* monoclinic gallium sesquioxide, under uniaxial strain of +3% in the [010] direction: DFT-PBEsol strain energy 7.262 meV per atom, uniaxial tensile stress (negative in compression) 7.115 GPa
* Al<sub>3</sub>CuNiCo (Pm, monoclinic), -2.25% (010) biaxial strain, out-of-plane dimension fixed: DFT-PBEsol (remark: doubtful) strain energy 14.13 meV per atom